First-principles data

Within r2SCAN+rVV10, MoO2Cl2 adsorbed on a full inhibitor layer of hexanethiol (bound by HexSH + OH* → C6H13S* + H2O; 4.5 per nm²) on amorphous Al2O3 surface with an OH density of 7.2 nm⁻² (lateral cell area: 1.11 nm²) (remark: one patch of a glass that a learned potential made; the slab has a lower form) is found to have a shortest distance from the molecule's O to the surface's H of 1.73 Å, a shortest distance from the molecule's Mo to an inhibitor's S of 2.55 Å, a height of the precursor's Mo above the undisturbed layer's top heavy atom of -5.0 Å and a net Bader charge of the adsorbed molecule of -0.32 e.

Within r2SCAN+rVV10, RuO4 adsorbed on α-cristobalite SiO2(101) slab terminated by single silanols at a coverage of 4.9 nm⁻² (lateral cell area: 1.63 nm²) is found to have a shortest distance from the molecule's O to the surface's H of 2.14 Å and a net Bader charge of the adsorbed molecule of -0.02 e.

Within r2SCAN+rVV10, MoO2Cl2 adsorbed on a full inhibitor layer of CF3COOH (bound by CF3COOH + NH2* → C2O2F3* + NH3; 3.4 per nm²), less one molecule per cell, on non-crystalline Si3N4 with 4.3 surface NH2 and 4.3 surface NH per square nanometer (lateral cell area: 1.16 nm²) (remark: one patch of a glass that a learned potential made; the slab has a lower form) is found to have a shortest distance from the molecule's O to the surface's H of 2.11 Å, a shortest distance from the molecule's Mo to the surface's N of 2.40 Å, a height of the precursor's Mo above the undisturbed layer's top heavy atom of -2.0 Å and a net Bader charge of the adsorbed molecule of -0.13 e.

Within r2SCAN+rVV10, butanal adsorbed on native oxide of molybdenum, modeled as amorphous MoO3 with 4.1 OH per nm² (lateral cell area: 1.46 nm²) (remark: one patch of a glass that a learned potential made) is found to have a shortest distance from the molecule's O to the surface's H of 1.70 Å and a net Bader charge of the adsorbed molecule of 0.08 e.